First-principles data

crystal  case  functional  remark  computed bandgap [eV]
α-PbO2-type TiO2 with 2 In for Ti and 1 Mo for Ti in 16 formula units  lowest arrangement found, stress-free, space group P1  HSE06 on r2SCAN+rVV10 geometries  not checked against measurements; the α-PbO2-type cell's phonons weren't tested  3.73